Calculated properties

NbIr2 [C2/m]
functional: MACE-MPA-0 (machine-learned potential)
isotropic shear modulus μ (Hill approximation): 107.2 GPa
isotropic Young's modulus in the Voigt–Reuss–Hill (VRH) scheme: 285.6 GPa
isotropic Poisson ratio (VRH): 0.333
polycrystalline longitudinal sound velocity: 5.006 km/s
shear sound speed (polycrystalline): 2.507 km/s
θ_D from the mean sound velocity: 335.8 K

W2CrMn [Fm-3m]
functional: SevenNet-l3i5 (machine-learned potential)
isotropic shear modulus μ (Hill approximation): 73.53 GPa
isotropic Young's modulus in the Voigt–Reuss–Hill (VRH) scheme: 201.7 GPa
elastic tensor component C11: 307.2 GPa
elastic tensor component C12: 239.4 GPa
elastic tensor component C44: 122.6 GPa
isotropic Poisson ratio (VRH): 0.372